With r2SCAN, we obtain for Li₂TiN₂ in Ibca a crystallographic density D_x of 2.76 g/cm^3, an energy relative to competing phases of -10 meV/atom and an atomization energy per atom of 4.74 eV atom⁻¹. Calculations on Mg₂HfTi₂CN₄ in R3m with PBEsol yield a crystallographic density D_x of 6.31 g/cm^3, an energy relative to competing phases of 81 meV/atom and a density of states at the Fermi level of 0.07 per eV per atom. Calculations on NaCaSb in P6̄2m with r2SCAN+rVV10 yield a crystallographic density D_x of 3.59 g/cm^3, an energy relative to competing phases of -30 meV/atom and an atomization energy per atom of 3.00 eV atom⁻¹. With HSE06, we obtain for CaCu7Mn4AlGe3Se16 in P1 a crystallographic density D_x of 4.88 g/cm^3 and an energy relative to competing phases of 37 meV/atom. With r2SCAN, we obtain for AgCu₂TaTe₂S₂ in Cmm2 a crystallographic density D_x of 5.92 g/cm^3, an energy relative to competing phases of 33 meV/atom and an atomization energy per atom of 4.12 eV atom⁻¹. Calculations on Y₇Th₂C₃N₃F₆ in Cm with r2SCAN yield a crystallographic density D_x of 6.63 g/cm^3, an energy relative to competing phases of 29 meV/atom, an atomization energy per atom of 6.39 eV atom⁻¹ and a density of states at the Fermi level of 0.15 per eV per atom. With r2SCAN+rVV10, we obtain for Sr₂GaAl in Amm2 a crystallographic density D_x of 3.52 g/cm^3, an energy relative to competing phases of 39 meV/atom, an atomization energy per atom of 3.02 eV atom⁻¹ and a density of states at the Fermi level of 0.79 per eV per atom. Calculations on Nd₂MgPd₂ in P4/mbm with r2SCAN yield a crystallographic density D_x of 7.30 g/cm^3, an energy relative to competing phases of 3 meV/atom and a density of states at the Fermi level of 0.65 per eV per atom. With r2SCAN, we obtain for Li₂WO₄·H₂O in Ama2 a crystallographic density D_x of 3.53 g/cm^3, an energy relative to competing phases of 44 meV/atom and an atomization energy per atom of 4.96 eV atom⁻¹. Calculations on Li₄Sc₇Zr₁₀N₁₉ in P3̄m1 with r2SCAN yield a crystallographic density D_x of 5.55 g/cm^3, an atomization energy per atom of 6.42 eV atom⁻¹ and a density of states at the Fermi level of 0.173 per eV per atom. With r2SCAN, we obtain for Y₂Mn₂B₇C in Pmc2₁ a crystallographic density D_x of 5.42 g/cm^3, an energy relative to competing phases of 55 meV/atom, an atomization energy per atom of 6.03 eV atom⁻¹ and a density of states at the Fermi level of 0.16 per eV per atom. Calculations on PmCuO2 in R-3m with r2SCAN yield a crystallographic density D_x of 5.95 g/cm^3 and an energy relative to competing phases of 36 meV/atom. Calculations on Sc7Al in P-3m1 with r2SCAN yield a crystallographic density D_x of 3.04 g/cm^3, an energy relative to competing phases of 37 meV/atom, an atomization energy per atom of 4.08 eV atom⁻¹ and a density of states at the Fermi level of 0.77 per eV per atom. With r2SCAN, we obtain for Sn₂GeMo₃O₁₂ in Pnma a crystallographic density D_x of 4.18 g/cm^3, an energy relative to competing phases of 130 meV/atom and an atomization energy per atom of 5.26 eV atom⁻¹. With r2SCAN, we obtain for Ca₃ZnO₄ in P1̄ a crystallographic density D_x of 3.88 g/cm^3 and an atomization energy per atom of 5.15 eV atom⁻¹. With r2SCAN, we obtain for W₃Al₂Si₄ in C2 a crystallographic density D_x of 9.54 g/cm^3, an energy relative to competing phases of -1 meV/atom, an atomization energy per atom of 5.80 eV atom⁻¹ and a density of states at the Fermi level of 0.37 per eV per atom. With r2SCAN+rVV10, we obtain for MgCd₃Se₄ in P4̄3m a crystallographic density D_x of 5.06 g/cm^3, an energy relative to competing phases of 8 meV/atom and an atomization energy per atom of 2.98 eV atom⁻¹. Calculations on Ti₇Ga₄B₈ in P6̄m2 with r2SCAN yield a crystallographic density D_x of 5.23 g/cm^3, an atomization energy per atom of 5.78 eV atom⁻¹ and a density of states at the Fermi level of 0.293 per eV per atom. With HSE06, we obtain for LaNd₂TaO₇ in Pnma a crystallographic density D_x of 7.42 g/cm^3. With r2SCAN, we obtain for Mg₄Rh₅Hg₂ in P4/mmm a crystallographic density D_x of 9.40 g/cm^3, an atomization energy per atom of 3.48 eV atom⁻¹ and a density of states at the Fermi level of 0.448 per eV per atom. With r2SCAN+U+rVV10, we obtain for MgCo2Al6O12 in I41/amd a crystallographic density D_x of 4.16 g/cm^3 and an energy relative to competing phases of 0 meV/atom. With r2SCAN+rVV10, we obtain for GdTeBr in Pnma a crystallographic density D_x of 6.27 g/cm^3, an energy relative to competing phases of 37 meV/atom and an atomization energy per atom of 4.58 eV atom⁻¹. Calculations on Na₂Ni₃Ge₄ in P3̄m1 with r2SCAN+rVV10 yield a crystallographic density D_x of 5.18 g/cm^3, an atomization energy per atom of 3.79 eV atom⁻¹ and a density of states at the Fermi level of 0.472 per eV per atom. With r2SCAN+rVV10, we obtain for Sc₃AlN₂ in P6₃/mmc a crystallographic density D_x of 3.64 g/cm^3, an energy relative to competing phases of 60 meV/atom, an atomization energy per atom of 5.95 eV atom⁻¹ and a density of states at the Fermi level of 0.35 per eV per atom. Calculations on Lu15RuW8O48 in P2 with r2SCAN yield a crystallographic density D_x of 9.62 g/cm^3, an energy relative to competing phases of 32 meV/atom and an atomization energy per atom of 6.92 eV atom⁻¹. With r2SCAN+rVV10, we obtain for Ru₄ZnGa₂Sn in P4/mmm a crystallographic density D_x of 10.73 g/cm^3, an energy relative to competing phases of 66 meV/atom, an atomization energy per atom of 4.92 eV atom⁻¹ and a density of states at the Fermi level of 0.82 per eV per atom. Calculations on NaNd₁₂Te₁₄ in Pmm2 with r2SCAN+rVV10 yield a crystallographic density D_x of 6.50 g/cm^3, an energy relative to competing phases of 38 meV/atom and a density of states at the Fermi level of 0.47 per eV per atom. With r2SCAN, we obtain for Sc₂WAl₃ in P4/mmm a crystallographic density D_x of 5.56 g/cm^3, an energy relative to competing phases of 195 meV/atom, an atomization energy per atom of 4.70 eV atom⁻¹ and a density of states at the Fermi level of 0.58 per eV per atom. Calculations on Zr₂V₂O in Fd3̄m with PBEsol yield a crystallographic density D_x of 6.87 g/cm^3, an energy relative to competing phases of 40 meV/atom and a density of states at the Fermi level of 0.97 per eV per atom. Calculations on AgHgAl in P3̄m1 with r2SCAN yield a crystallographic density D_x of 9.82 g/cm^3, an energy relative to competing phases of 68 meV/atom, an atomization energy per atom of 2.27 eV atom⁻¹ and a density of states at the Fermi level of 0.25 per eV per atom. Calculations on K₂AgSb in Cmcm with r2SCAN yield a crystallographic density D_x of 3.73 g/cm^3, an energy relative to competing phases of -28 meV/atom and an atomization energy per atom of 2.29 eV atom⁻¹. Calculations on MnGa₁₅As₁₅Se in Cm with r2SCAN yield a crystallographic density D_x of 5.21 g/cm^3, an energy relative to competing phases of 36 meV/atom and an atomization energy per atom of 3.30 eV atom⁻¹.